Calculations on Mg2 N4 Si1 Sn1 (I-42m) (temperature: 300) with DFT-HSE06 yield a largest principal value of the lattice thermal conductivity tensor at room temperature (HSE06, phonon BTE) of 54.52 W/(m·K), an isotropic average of κ_l at room temperature in the absence of isotopic disorder (HSE06 Boltzmann transport calculation) of 56.52 W/(m·K), a 4ph share of the total scattering rate of heat-carrying phonons at room temperature (HSE06 phonon BTE) of 1.5 %, a phonon MFP at 50% of cumulative κ_L at room temperature from the HSE06 Boltzmann transport equation of 208.3 nm, a 300 K lattice thermal conductivity (LTC) along a from the Peierls–Boltzmann equation using HSE06 of 54.52 W/(m·K) and a lattice thermal conductivity along the b axis at room temperature from the Boltzmann transport equation with HSE06 of 54.52 W/(m·K).
With Meep, on r2SCAN, we obtain for CrB-type strontium monosilicide an extinction ratio of the wire-grid polarizer at 365 nm of 30.1 dB and a transmittance of the wire-grid polarizer at 365 nm of 65 %.
Calculations on Cr2 Ru1 (Fd-3m) with DFT-r2SCAN (remark: the magnetic order is undecided) yield a maximum local magnetic moment of 0.20 μB, a saturation magnetic polarisation J_s of 0.00 T, an unsigned degree of spin polarisation at E_F of 0.00 % and a FM stabilisation energy against the most favourable competing order of 0.0 meV per magnetic atom.
Calculations on La5N4H (C2/m) with r2SCAN+rVV10 yield a shear modulus of 57 GPa and a modulus of elasticity in tension of 144 GPa.
Calculations on the (331) surface of MnTe (F-43m) with DFT-r2SCAN (remark: may be polar) yield a surface formation energy of 0.5 J m-2.
With DFT-HSE06, we obtain for F6 Mn1 Zn1 (R-3) a theoretical minimum direct energy gap of 4.85 eV.
Calculations on the Ir1 La1 O1 P1(102) surface (P4/nmm) with DFT-r2SCAN yield a workfunction of 3.6 eV.
Calculations on As7 Bi1 In8 (F-43m) with r2SCAN+rVV10 yield a magnetic moment of 0.0 μB/atom.
With r2SCAN+rVV10, we obtain for the Ag1 Sc2 Si2(301) surface (P4/mbm) a surface formation energy of 1.6 J m-2.
Calculations on Cu3 Ir1 La2 (Fmmm) with DFT-r2SCAN yield a ΔE_f of -0.3 eV atom⁻¹.
With DFT-r2SCAN, we obtain for the Al3 Sc4 Zn1(11-26) surface (R-3m) (remark: perhaps lowered by a distortion) a surface formation energy of 1.6 J m-2.
With DFT-r2SCAN, we obtain for S2 Sc3 Se1 (P-3m1) (non-spin-polarized) an average volume per atom of 19 Å³/atom.
Calculations on Ac6 O12 Os1 (R-3) with r2SCAN with the gap of HSE06, with independent particles yield an optical constant k of the film at 193 nm of 0.25 and an optical constant n of the film at a wavelength of 193 nm of 2.32.
Calculations on FeCo4Ni4 (I4/mmm) with Meep, on r2SCAN yield an image contrast of the mask's dense lines of 95.0 % and a mask's best-focus shift between two pitches of 9.3 nm.
Calculations on Ge1 Pb3 S4 (Pmn2_1) with r2SCAN+rVV10 with the gap of HSE06, with independent particles yield an optical constant k of the film at 193 nm of 2.00 and an optical constant n of the film at a wavelength of 193 nm of 1.14.
With r2SCAN with independent particles and r2SCANh's gap, at 589 nm, we obtain for orthorhombic perovskite bismuth indate (Pna2_1) (gap: own, wavelength: 589, thickness: 500) a refractive index at 589 nm (for photon energies below the direct gap) of 2.343 and a birefringence Δn at 589 nm for a photon energy below the direct gap of 0.074.
With r2SCAN+rVV10, we obtain for Sr7W4O19 (C2/m) a magnetic moment of 0.0 μB/atom.
With r2SCAN+rVV10, we obtain for CsSb2F7 (C2/c) a volumetric mass density of 4.88 g/cm3, a decomposition energy (negative if stable) of -10 meV per atom and an E_coh per atom of 3.96 eV atom⁻¹.
Calculations on the Ag2 Ca1 Ge2(101) surface (I4/mmm) with DFT-PBEsol yield a workfunction of 3.1 eV.
With DFT-r2SCAN, we obtain for Ti4ZnIn3 (P4/mmm) a bulk modulus B of 100 GPa.
With Boltzmann equation in r2SCAN, we obtain for Hg1 S1 Se1 Zn1 (R3m) an off-diagonal share of the lattice thermal conductivity at room temperature from r2SCAN Boltzmann transport of 3.91 %, a max-to-min anisotropy ratio of the phonon thermal conductivity at room temperature from r²SCAN BTE calculations of 2.00, a smallest principal value of the lattice thermal conductivity tensor at room temperature from the Boltzmann transport equation with r²SCAN of 1.21 W/(m·K), a mean phonon Γ/ω at room temperature (r2SCAN BTE) of 4.81 % and a lattice thermal conductivity (κ_xx + κ_yy + κ_zz)/3 at room temperature in r2SCAN of 2.02 W/(m·K).
With r2SCAN+rVV10, we obtain for zavaritskite (BiOF) (P4/nmm) a volumetric mass density of 9.45 g/cm3, a decomposition energy (negative if stable) of -33 meV per atom and an E_coh per atom of 4.11 eV atom⁻¹. In experiments on it, the density is 9.1 g/cm³ (E0_1 type).
With r2SCAN+U, we obtain for Ba2Ti6O13 (C2/m) a magnetic moment of 0.0 μB/atom.
With DFT-r2SCAN, we obtain for Cl6 Sr2 V1 (P2_1/c) an average volume per atom of 25 Å³/atom.